First-principles data

formula	symmetry	functional	E_form [eV atom⁻¹]
tetragonal HfO4Sn	I41/amd, No. 141	LAK	-2.7